Formula & Symmetry & Case & Functional & Remark & Result \\
\hline
Ru(CH2CHCHCH2)(CO)3 adsorbed on Ru(0001) precovered with 7.5 CO per nm² & - & 1.59 nm² cell & r²SCAN+rVV10//rev-vdW-DF2 & the same calculation in rev-vdW-DF2 missed its lab check on clean surfaces; a ligand is bound by another atom than usual; it binds differently on the clean surface & change in adsorption energy from the clean surface (positive if weaker) 1.15 eV \\
Hf1 O2 & Pca2$_{1}$, orthorhombic & Mg–Ta complex (MgHf–TaHf), charge -2, spin 1/2, about C1 symmetry, nucleus: Hf with 7 O at 2.04 to 2.23 Å, 3.45 Å from the atom with the most spin & r²SCAN on HSE06 geometries & hardly checked against measurements for such a metal; the electron may be partly the host's own; the isotropic part lacks core polarization & isotropic ¹⁷⁷Hf hyperfine coupling a 21.9 MHz; axial ¹⁷⁷Hf hyperfine coupling b (A∥ = a + 2b) -0.48 MHz \\